Crystal & Symmetry & Theory & Remark & Result \\
\hline
IrCuAl5 & Cm & BLYP & - & electronic density of states near the Fermi level (within about 0.2 eV) 0.316 states/eV per atom \\
tetragonal PtCu$_{2}$Al$_{3}$ & P4/mmm & DFT-PBE & - & mean atomic volume 14.0 Å3/atom \\
tetragonal barium yttrium tantalate (Ba$_{2}$YTaO$_{6}$) & P4/mmm & DFT-PBEsol & doubtful & directional harmonic mean hole mass ⟨1/m$_{h}$*⟩⁻¹ 0.704 m₀ \\
NaMgP & P63mc & PBE+D3(BJ) & - & calculated lowest direct bandgap 0.872 eV \\